Computed values

RuAl (Pm-3m), adsorbed N* on the (110) facet, (5 4 -1) vicinal without reconstruction, 10.9 Å wide terraces separated by steps running along [1-11], N–N spacing 10.3 Å parallel to the steps by r²SCAN+rVV10 on rescaled PBEsol geometries (remark: this method missed its lab check; run without spin, though a magnetic state may lie lower) → step-edge binding energy Eb (most favourable terrace site to most favourable step site, positive for attraction to the step) 0.23 eV, shift in step-edge energy per unit length for terrace-to-step transfer of nitrogen -22 meV/Å, base-10 logarithm of the occupation of the most favourable step site relative to the most favourable terrace site (dilute Boltzmann approximation, 25 °C) 3.9, base-10 logarithm of the occupation of the most favourable step site relative to the most favourable terrace site (dilute Boltzmann approximation, 200 °C) 2.5, base-10 logarithm of the occupation of the most favourable step site relative to the most favourable terrace site (dilute Boltzmann approximation, 400 °C) 1.7
WSi2 (I4/mmm), P interstitial defect, P2 partial pressure of 1 bar, provided no compound precipitates by PBEsol on rescaled r²SCAN geometries (remark: not checked against measurements) → common logarithm of the equilibrium P-to-host atom ratio in solid solution at 100 °C -75.6, common logarithm of the equilibrium P-to-host atom ratio in solid solution at 400 °C -44.0, common logarithm of the equilibrium P-to-host atom ratio in solid solution at 800 °C -29.2